Computed values

Q: What does HSE06 on r2SCAN geometries give for an O atom (bonded to 2 In and 2 Ga; 2.80 Å from the defect) at interstitial H (charge -1; as a hydroxyl; nearest metals Ga at 2.3 Å, Ga at 2.6 Å, In at 2.9 Å, Ga at 2.9 Å and Zn at 3.0 Å) in a-InGaZnO4 model prepared by cooling at 270 K/ps (remark: such values missed their lab check; a learned potential made the glass; metals trap two of the electrons, and in HSE06 such forms are almost never as stable as charge +1; includes a lasting rearrangement of the glass)?
A: The C_Q(¹⁷O) is 2.02 MHz.